r²SCAN-D4//ωB97X-D3(BJ) run on the reactant complex of the gas-phase ligand exchange AlH(CH3)Cl + AlH3 → AlH2Cl + AlH2(CH3), singlet (remark: not checked against measurements) finished: enthalpy change from the free reactants at 298 K = -145.3 kJ mol⁻¹
ωB97M-V//ωB97X-D3(BJ) run on pre-reactive complex for the protonolysis reaction RhCl(CO)2 + PH3 → Rh(PH2)(CO)2 + HCl in the gas phase, singlet (remark: not checked against measurements) finished: enthalpy change from the free reactants at 298 K = -142.7 kJ mol⁻¹
r²SCAN-D4//ωB97X-D3(BJ) run on pre-reactive complex for the protonolysis reaction Mo(NH2)2F4 + NH3 → Mo(NH2)3F3 + HF in the gas phase, singlet (remark: not checked against measurements) finished: enthalpy change from the free reactants at 298 K = -60.9 kJ mol⁻¹
PW6B95-D3(BJ)//ωB97X-D3(BJ) (ωB97X-V for some structures) run on product complex of the vapor-phase ligand redistribution MoO(CH3)3Cl + Al(CH3)3 → MoO(CH3)4 + Al(CH3)2Cl, singlet (remark: not checked against measurements) finished: enthalpy change from the free reactants at 298 K = -118.4 kJ mol⁻¹
ωB97M-V//ωB97X-D3(BJ) run on pre-reactive complex for gas-phase ligand exchange between Ta(CH3)3Cl2 and SiCl(CH3)3 to form Ta(CH3)2Cl3 and Si(CH3)4, singlet (remark: not checked against measurements) finished: enthalpy change from the free reactants at 298 K = -15.6 kJ mol⁻¹
PBE0-D3(BJ)//ωB97X-D3(BJ) run on pre-reaction complex of the gas-phase oxidative addition Ru(CH2CHCH2)2 + H2O → RuH(CH2CHCH2)2(OH), singlet (remark: not checked against measurements) finished: enthalpy change from the free reactants at 298 K = -53.0 kJ mol⁻¹
PBE0-D3(BJ)//ωB97X-D3(BJ) run on the product complex of the gas-phase ligand exchange MoF5 + SiH(CH3)3 → MoHF4 + SiF(CH3)3, doublet (remark: not checked against measurements) finished: enthalpy change from the free reactants at 298 K = -88.6 kJ mol⁻¹
PW6B95-D3(BJ)//ωB97X-D3(BJ) run on reactant complex of the gas-phase ligand exchange Ir(acac)3 + AlH3 → IrH(acac)2 + AlH2(acac), singlet; acac: acetylacetonate (remark: not checked against measurements) finished: enthalpy change from the free reactants at 298 K = -91.0 kJ mol⁻¹
ωB97M-V//ωB97X-D3(BJ) run on product complex of the gas-phase ligand exchange Ti(N(CH3)2)3Cp + AlCl3 → Ti(N(CH3)2)3Cl + AlCpCl2, singlet (remark: not checked against measurements) finished: enthalpy change from the free reactants at 298 K = -51.9 kJ mol⁻¹
ωB97M-V//ωB97X-D3(BJ) run on product complex of the gas-phase ligand exchange Ir(acac)(cod) + Al(CH3)2Cl → Ir(cod)Cl + Al(acac)(CH3)2, singlet; acac: acetylacetonate, cod: 1,5-cyclooctadiene (remark: not checked against measurements) finished: enthalpy change from the free reactants at 298 K = -165.9 kJ mol⁻¹
PW6B95-D3(BJ)//ωB97X-D3(BJ) run on pre-reactive complex for the protonolysis reaction Ta(CH3)3Cl2 + HBr → Ta(CH3)2BrCl2 + CH4 in the gas phase, singlet (remark: not checked against measurements) finished: enthalpy change from the free reactants at 298 K = -12.1 kJ mol⁻¹
PBE0-D3(BJ)//ωB97X-D3(BJ) run on an intermediate of the gas-phase silylation Rh(EtCp)(cod) + SiH4 → Rh(SiH3)(cod) + EtCpH, singlet, whose only reacting bonds are the old Rh-C and the new Rh-Si; EtCpH: 1-ethylcyclopentadiene, cod: 1,5-cyclooctadiene (remark: not checked against measurements) finished: enthalpy change from the free reactants at 298 K = 12.1 kJ mol⁻¹
PBE0-D3(BJ)//ωB97X-D3(BJ) run on pre-reaction complex of the gas-phase oxidative addition MoI4 + H2O → MoH(OH)I4, triplet (remark: not checked against measurements) finished: enthalpy change from the free reactants at 298 K = -45.3 kJ mol⁻¹
ωB97M-V//ωB97X-D3(BJ) run on pre-reactive complex for gas-phase ligand exchange between NiHCl and AlH3 to form NiH2 and AlH2Cl, triplet (remark: not checked against measurements) finished: enthalpy change from the free reactants at 298 K = -163.3 kJ mol⁻¹
PBE0-D3(BJ)//ωB97X-D3(BJ) run on product complex of the gas-phase ligand exchange Ni(dmap)2 + Si2H6 → NiH(dmap) + CH3N(CH3)CH2CH(CH3)OSiH2SiH3, singlet; dmap: 1-dimethylamino-2-propoxide (remark: not checked against measurements) finished: enthalpy change from the free reactants at 298 K = -15.6 kJ mol⁻¹
r²SCAN-D4//ωB97X-D3(BJ) run on the reactant complex of the gas-phase protolysis Nb(CH3O)3F2 + CH3OH → Nb(CH3O)4F + HF, singlet (remark: not checked against measurements) finished: enthalpy change from the free reactants at 298 K = -68.9 kJ mol⁻¹
PBE0-D3(BJ)//ωB97X-D3(BJ) run on pre-reactive complex for the protonolysis reaction BCl(OH)2 + H2O → B(OH)3 + HCl in the gas phase, singlet (remark: not checked against measurements) finished: enthalpy change from the free reactants at 298 K = -30.4 kJ mol⁻¹
PBE0-D3(BJ)//ωB97X-D3(BJ) run on exit-channel complex of the gas-phase Al(CH3)2Cl + O → Al(CH2)(CH3)Cl + OH abstraction, triplet (remark: not checked against measurements) finished: enthalpy change from the free reactants at 298 K = -228.2 kJ mol⁻¹
PW6B95-D3(BJ)//ωB97X-D3(BJ) run on pre-reactive complex for gas-phase ligand exchange between WH(O)Cl3 and AlH3 to form WH2(O)Cl2 and AlH2Cl, singlet (remark: not checked against measurements) finished: enthalpy change from the free reactants at 298 K = -115.5 kJ mol⁻¹
r²SCAN-D4//ωB97X-D3(BJ) run on product complex of the gas-phase ligand exchange MoO2(acac)2 + SiH(CH3)3 → MoH(O)2(acac) + Si(CH3)3(OC(CH3)(CHC(CH3)(O))), singlet; acac: acetylacetonate (remark: not checked against measurements) finished: enthalpy change from the free reactants at 298 K = 16.8 kJ mol⁻¹
PW6B95-D3(BJ)//ωB97X-D3(BJ) run on the product complex of the gas-phase protolysis ScHCl2 + H2 → ScH2Cl + HCl, singlet (remark: not checked against measurements) finished: enthalpy change from the free reactants at 298 K = 167.4 kJ mol⁻¹
PW6B95-D3(BJ)//ωB97X-D3(BJ) run on reactant complex of the gas-phase abstraction Mo((CH3)3CN)2(N(CH3)2)2 + CH3 → Mo((CH3)3CN)2(CH3NCH2)(N(CH3)2) + CH4, doublet (remark: not checked against measurements) finished: enthalpy change from the free reactants at 298 K = -9.9 kJ mol⁻¹
PW6B95-D3(BJ)//ωB97X-D3(BJ) run on product complex of the gas-phase ligand exchange MoO2I2 + Al(N(CH3)2)3 → MoO2(N(CH3)2)I + Al(N(CH3)2)2I, singlet (remark: not checked against measurements) finished: enthalpy change from the free reactants at 298 K = -218.7 kJ mol⁻¹
r²SCAN-D4//ωB97X-D3(BJ) run on reactant-side complex in the gas-phase protolytic ligand exchange In(CH3)3 + CH3C(O)OH → In(CH3C(O)O)(CH3)2 + CH4, singlet (remark: not checked against measurements) finished: enthalpy change from the free reactants at 298 K = -57.7 kJ mol⁻¹